PBEsol run on single Mn atom adsorbed at an A-type, square-microfaceted step of Os(0001) finished: ΔE(terrace → step foot) = -1.166 eV
r2SCAN+rVV10 run on single Ir atom adsorbed at an A-type, square-microfaceted step of Pd(111) (remark: the adatom is metastable, as it's lower once it enters or rearranges the surface; functionals disagree on its spin; the slab's magnetism may be an artefact) finished: ΔE(terrace → step foot) = -1.315 eV
PBEsol run on isolated Au atom adsorbed at the B-type ledge of Zr(0001) (triangular microfacet geometry) finished: ΔE(terrace → step foot) = -0.315 eV
RPBE run on a single Zr adatom at a B step (with a triangular microfacet) of Pt(111) (remark: the adatom is metastable, as it's lower once it enters or rearranges the surface) finished: ΔE(terrace → step foot) = -0.951 eV
PBEsol run on single Fe adatom at a close-packed step on vicinal Rh(100) finished: ΔE(terrace → step foot) = -0.372 eV
r2SCAN+rVV10 run on single Pd atom adsorbed at an A-type, square-microfaceted step of Co(0001) finished: ΔE(terrace → step foot) = -0.846 eV
r2SCAN+rVV10 run on a single Sb adatom at a close-packed step of Ir(100) finished: ΔE(terrace → step foot) = 0.114 eV
r2SCAN+rVV10 run on a single Ni adatom at a close-packed step of Ag(100) (remark: the adatom is metastable, as it's lower once it enters or rearranges the surface; functionals disagree on its spin) finished: ΔE(terrace → step foot) = -0.337 eV